MgLi2SnTe4 (space group I-4), at 1 GPa by DD-r2SCANH -> calculated E_g 2.37 eV
Fr2KH3 (space group I4/mmm) by HSE06 -> calculated direct band gap 3.162 eV